First-principles data

| compound | system | theory | remark | magnitude of the difference between its faces' vacuum levels [eV] |
|---|---|---|---|---|
| unsupported 6-cation-layer (010) slab cleaved from ferroelectric o-Hf₀.₅Zr₀.₅O₂ (Pca21) | polar axis: c, cation order: alternating Hf/Zr planes, cell: 1×2, adsorbates: none | PBEsol on r2SCAN+rVV10 geometries | not checked against measurements; it may have no barrier to the lower form; only metastable | 0.75 |